Calculated properties

| formula | symmetry | system | method | remark | IP [eV] |
|---|---|---|---|---|---|
| orthorhombic cesium tungsten oxide (Cs₂WO₄) | Pnma, no. 62 | (001) face | r2SCAN+rVV10 | - | 5.73 |
| (100) spinel Ga₂CdO₄ surface | Fd3̄m, no. 227 | - | r²SCAN | - | 6.04 |
| Y3CuO6 | P-1 | (1-10) surface | r²SCAN | - | 6.10 |
| (0001) trigonal Ge₅As₂Te₈ surface | P3̄m1, no. 164 | - | r2SCAN+D4 | - | 4.36 |
| monoclinic sodium tin selenide (Na₂SnSe₂) | P2/c, no. 13 | (100) face | r²SCAN | - | 3.88 |
| TlY2Pa3O12 | P-3m1 | (01-12) surface | r²SCAN | - | 6.68 |
| (100) orthorhombic YLaO₃ surface | Pnma, no. 62 | - | r2SCAN+rVV10 | - | 5.44 |
| NaTl4In5Se10 | I4/m | (100) surface | r2SCAN+rVV10 | - | 5.88 |
| (010) monoclinic Be₂BPN₄ surface | Pc, no. 7 | - | r²SCAN | - | 6.64 |
| KBiO(SO4) | P-1 | (10-1) surface | r²SCAN | - | 6.48 |
| VO(AsO4) | Pnma | (101) surface | r2SCAN+rVV10 | - | 7.53 |
| triclinic barium titanium oxide (BaTi₆O₁₃) | P1̄, no. 2 | (100) face | r²SCAN | - | 7.37 |
| AgInGeS4 | Pnma | (010) surface | r²SCAN | - | 6.24 |
| triclinic mercury vanadium oxide (HgVO₃) | P1̄, no. 2 | (011) face | r2SCAN+rVV10 | - | 7.82 |
| (101̄) monoclinic PdAsO₄ surface | P2/m, no. 10 | - | r²SCAN | - | 7.02 |
| orthorhombic dysprosium scandium sulfide (DyScS₃) | Pnma, no. 62 | (121) face | r2SCAN+rVV10 | 4f levels left out | 6.20 |
| LiMgAlO3 | P3112 | (11-22) surface | r²SCAN | - | 5.47 |
| hexagonal scandium indium selenide (ScInSe₂) | P6₃/mmc, no. 194 | (0001) face | r²SCAN | - | 4.54 |
| (111̄) monoclinic La₃NTe₃ surface | C2/m, no. 12 | - | r2SCAN+rVV10 | - | 4.67 |
| (001) monoclinic GeNb₂Te₄ surface | P2₁/c, no. 14 | - | r2SCAN+rVV10 | - | 4.60 |
| orthorhombic silver cadmium aluminum sulfide (AgCd₂AlS₄) | Pmn2₁, no. 31 | (110) face | r2SCAN+rVV10 | - | 6.20 |
| (112̄) orthorhombic NiYO₃ perovskite surface | - | - | r²SCAN | - | 5.98 |
| SnSi2O6 | C2 | (001) surface | r²SCAN | - | 8.61 |
| (110) orthorhombic Ga₂BaSe₃S surface | Ama2, no. 40 | - | r²SCAN | - | 6.12 |
| tetragonal gallium aluminum antimonide (GaAl₂Sb₃) | I4̄m2, no. 119 | (116) face | r²SCAN | - | 4.97 |
| Zn2Be3Te5 | C2 | (10-2) surface | r²SCAN | - | 5.50 |
| hexagonal YGaO3 | P63cm | (11-20) surface | r2SCAN+rVV10 | - | 6.13 |
| tetragonal sodium bismuth sulfide (NaBiS₂) | I4₁/amd, no. 141 | (100) face | r²SCAN | - | 4.87 |
| Ir2(SO4)3 | P21/c | (001) surface | r²SCAN | - | 6.98 |
| (011) monoclinic Rb₂TiO₄H₂ surface | C2/c, no. 15 | - | r²SCAN | - | 4.68 |
| (112̄0) rhombohedral Be₄BPS₄ surface | R3m, no. 160 | - | r²SCAN | - | 5.40 |
| monoclinic barium strontium indium oxide (Ba₂SrIn₂O₆) | C2/m, no. 12 | (110) face | r²SCAN | - | 4.60 |